Calculated properties

r2SCAN run on Mg₄Co₃RhSi₂ (space group #38) finished: density ρ = 4.959 g/cm^3, ⟨d_NN⟩ = 2.388 Å, a-axis lattice constant = 4.244 Å, lattice parameter b = 8.299 Å, c = 8.235 Å, average distance d_avg from Co to the 3 nearest atoms = 2.269 Å
r2SCAN run on RuW₃Ni₂Cu₂Al₈ (space group #69) finished: density ρ = 8.482 g/cm^3, ⟨d_NN⟩ = 2.518 Å, a-axis lattice constant = 6.446 Å, lattice parameter b = 11.48 Å, c = 11.78 Å, average distance d_avg from Ru to the 14 nearest atoms = 2.814 Å
r2SCAN run on TaTiV3Cu (space group R3m) finished: density ρ = 8.538 g/cm^3, ⟨d_NN⟩ = 2.586 Å, average distance d_avg from Ti to the 16 nearest atoms = 2.947 Å, average distance d_avg from Ta to the 16 nearest atoms = 2.945 Å
r2SCAN run on AgHg₂GaSe₂S₂ (space group #42) finished: density ρ = 6.536 g/cm^3, ⟨d_NN⟩ = 2.433 Å, a-axis lattice constant = 8.412 Å, lattice parameter b = 8.456 Å, c = 11.44 Å, average distance d_avg from Se to the 4 nearest atoms = 2.600 Å
HSE06 run on Ca₄Po₃Te (space group #221) finished: density ρ = 5.528 g/cm^3, ⟨d_NN⟩ = 3.251 Å, a-axis lattice constant = 6.501 Å, average distance d_avg from Po to the 6 nearest atoms = 3.251 Å, average distance d_avg from Te to the 6 nearest atoms = 3.251 Å
HSE06 run on InGa3AlP3As2 (space group C222) finished: density ρ = 4.417 g/cm^3, ⟨d_NN⟩ = 2.415 Å, a-axis lattice constant = 5.627 Å, lattice parameter b = 28.15 Å, c = 5.636 Å, average distance d_avg from In to the 4 nearest atoms = 2.527 Å
r2SCAN+D3(BJ) run on SnGe₂SSe₅ (space group #8) finished: density ρ = 5.405 g/cm^3, ⟨d_NN⟩ = 2.519 Å, a-axis lattice constant = 6.318 Å, lattice parameter b = 10.91 Å, c = 6.156 Å, ∠(a, c) of the conventional cell = 90.70 degrees
r2SCAN run on Hf₃Cd₂HgGa₆ (space group #12) finished: density ρ = 10.63 g/cm^3, ⟨d_NN⟩ = 2.904 Å, a-axis lattice constant = 10.01 Å, lattice parameter b = 5.993 Å, c = 7.197 Å, ∠(a, c) of the conventional cell = 93.22 degrees